Computed values

compound  symmetry  method  mean atomic volume [Å³/atom]
C$_{14}$H$_{14}$Cl$_{2}$N$_{4}$O$_{4}$  P2$_{1}$/c  r2SCAN+rVV10  10